With r²SCAN, we obtain for Sc₂CoGaGe in C2/m, no. 12 (uniaxially strained by -3% along [100]) a d_max from Co to its first coordination shell of 2.524 Å and an average strain perpendicular to the loading direction of 0.892 %.

With r²SCAN, we obtain for ScCoZn in Imma, no. 74 ((100) biaxial strain, ε = +2%) a d_max from Co to its first coordination shell of 2.937 Å and a lattice strain perpendicular to the (100) planes of -1.906 %.